With rMS-RPBEl, we obtain for Ag2HgSiS3Te in Cm (ε_biax = +2% in the (010) plane, all other strains zero) a calculated VBM–CBM gap of 0.37 eV.